First-principles data

Within ωB97X-D3(BJ), gaseous SeMe(NEt2)⁻ (doublet, in loosely held pieces, anion of: (diethylamido)(methyl)selenium) is found to have a shortest Se–C distance of 1.964 Å and a distance between the selenium and nitrogen atoms of 4.242 Å.